Simulation summary

formula	space group	case	functional	remark	distance between the Ir-Ir neighbours that the load stretches most (at 8% mean linear strain) [Å]	distance between the Ir-Ir neighbours that the load stretches most (at 10% mean linear strain) [Å]	distance between the Ir-Ir neighbours that the load stretches most (at 12% mean linear strain) [Å]	distance between the Ir-Ir neighbours that the load stretches most (at 14% mean linear strain) [Å]	distance between the Ir-Ir neighbours that the load stretches most (at 16% mean linear strain) [Å]	distance between the Ir-Ir neighbours that the load stretches most (at 18% mean linear strain) [Å]
cubic Ir	#225	in hydrostatic tension	r2SCAN	past the first instability in r2SCAN	2.935	2.990	3.044	3.098	3.153	3.207